Computed values

[LAK on r2SCAN geometries] InGaZnO4 with an amorphous structure, Ga atom (bonded to 5 O; to 6 O without the defect; 2.49 Å from the defect) at an O vacancy holding one H (charge +1; as H on metal; the missing O was bonded to 1 In, 2 Ga and 1 Zn; nearest metals Ga at 1.9 Å, Zn at 2.1 Å, In at 2.3 Å, Ga at 2.5 Å and Ga at 2.9 Å) (remark: such values missed their lab check; a learned potential made the glass): ⁷¹Ga C_Q = 19.0 MHz
[HSE06 on r2SCAN geometries] In-Ga-Zn oxide (amorphous, 1:3:2 metal atomic ratio), Ga atom (bonded to 5 O; 3.97 Å from the defect) at an O vacancy (charge +2; the missing O was bonded to 2 In and 1 Zn; nearest metals In at 2.2 Å, In at 2.5 Å, Zn at 2.7 Å, Ga at 3.4 Å and Ga at 3.5 Å) (remark: such values missed their lab check; a learned potential made the glass; includes a lasting rearrangement of the glass): ⁷¹Ga C_Q = -12.4 MHz
[LAK on r2SCAN geometries] In-Ga-Zn oxide (amorphous, 3:1:1 metal atomic ratio), Ga atom (bonded to 5 O at 1.88 to 2.00 Å), defect-free, quenched sample 4 (remark: such values missed their lab check; a learned potential made the glass): ⁷¹Ga C_Q = -10.4 MHz
[r2SCAN with semicore states] Ga2O3 with an amorphous structure, Ga atom (bonded to 4 O at 1.80 to 1.86 Å), defect-free, quenched sample 3 (remark: such values missed their lab check; a learned potential made the glass): ⁷¹Ga C_Q = -19.4 MHz
[HSE06 on r2SCAN geometries] amorphous In-Ga mixed oxide with a molar In-to-Ga ratio of 1:1, Ga atom (bonded to 4 O; 3.11 Å from the defect) at an O vacancy holding one H (charge +1; as H on metal; the missing O was bonded to 2 In and 1 Ga; nearest metals Ga at 1.7 Å, In at 2.1 Å, In at 2.8 Å, Ga at 3.1 Å and Ga at 3.2 Å) (remark: such values missed their lab check; a learned potential made the glass): ⁷¹Ga C_Q = 12.8 MHz
[LAK on r2SCAN geometries] amorphous In-Ga mixed oxide with a molar In-to-Ga ratio of 1:5, Ga atom (bonded to 5 O; to 6 O without the defect; 2.30 Å from the defect) at an O vacancy (charge 0; the missing O was bonded to 3 Ga; nearest metals Ga at 1.4 Å, Ga at 1.5 Å, Ga at 2.3 Å, Ga at 2.7 Å and Ga at 3.4 Å) (remark: such values missed their lab check; a learned potential made the glass; includes a lasting rearrangement of the glass): ⁷¹Ga C_Q = -18.5 MHz
[r²SCAN] amorphous In-Ga-Zn oxide (In:Ga:Zn = 3:1:2), Ga atom (bonded to 5 O; 2.79 Å from the defect) at interstitial H (charge +1; as a hydroxyl; nearest metals Zn at 2.2 Å, Ga at 2.5 Å, Ga at 2.8 Å, Zn at 2.8 Å and In at 3.0 Å) (remark: such values missed their lab check; a learned potential made the glass): ⁷¹Ga C_Q = -16.2 MHz, quadrupolar asymmetry parameter η_Q = 0.27
[r²SCAN] In-Ga-Zn oxide (amorphous, 2:1:3 metal atomic ratio), Ga atom (bonded to 4 O; 2.54 Å from the defect) at interstitial H (charge -1; as a hydroxyl; nearest metals Zn at 2.4 Å, Ga at 2.5 Å, In at 2.7 Å, In at 2.7 Å and In at 2.7 Å) (remark: such values missed their lab check; a learned potential made the glass; metals trap two of the electrons, and in HSE06 such forms are almost never as stable as charge +1; includes a lasting rearrangement of the glass): ⁷¹Ga C_Q = 14.8 MHz, quadrupolar asymmetry parameter η_Q = 0.24
[HSE06 on r2SCAN geometries] amorphous Ga-Zn mixed oxide with a molar Ga-to-Zn ratio of 1:1, Ga atom (bonded to 4 O; 3.99 Å from the defect) at interstitial H (charge +1; as a hydroxyl; nearest metals Ga at 2.4 Å, Ga at 2.4 Å, Ga at 2.9 Å, Ga at 3.1 Å and Ga at 3.7 Å) (remark: such values missed their lab check; a learned potential made the glass): ⁷¹Ga C_Q = 15.3 MHz
[LAK on r2SCAN geometries] amorphous Ga-Zn mixed oxide with a molar Ga-to-Zn ratio of 2:1, Ga atom (bonded to 4 O at 1.83 to 1.91 Å) (the higher in coupling of 2 such), defect-free, quenched sample 2 (remark: such values missed their lab check; a learned potential made the glass): ⁷¹Ga C_Q = -14.5 MHz
[r2SCAN with semicore states] In-Ga-Zn oxide (amorphous, 1:2:1 metal atomic ratio), Ga atom (bonded to 4 O at 1.82 to 1.87 Å) (the lower in coupling of 2 such), defect-free, quenched sample 4 (remark: such values missed their lab check; a learned potential made the glass): ⁷¹Ga C_Q = -19.1 MHz
[LAK on r2SCAN geometries] amorphous In-Ga-Zn oxide (In:Ga:Zn = 1:3:6), Ga atom (bonded to 4 O at 1.83 to 1.88 Å), defect-free, quenched sample 3 (remark: such values missed their lab check; a learned potential made the glass): ⁷¹Ga C_Q = 9.1 MHz